First-principles data

isolated Sr atom on substrate-free 1T-HfSe₂ single layer with a cross-layer Se vacancy pair on nearest-neighbour top and bottom sites, adsorbed state, relaxed by r2SCAN+rVV10 => Bader charge of Sr 1.43 e, site-projected moment of Sr (Hirshfeld scheme) 0.01 μ_B, total spin moment M_tot 2 μ_B, shortest Sr–Se distance d_min 2.98 Å, shortest Sr–Hf distance d_min 3.54 Å
baddeleyite (zirconia), Sr-Cl pair (Sr(Zr)–Cl(O)), charge +3, on the O site with 3 Zr at 2.05 to 2.16 Å, atom: Sr with 7 O at 2.24 to 2.82 Å and 1 Cl at 3.09 Å, part of the defect by r²SCAN => ground-state Bader charge of Sr 1.61 e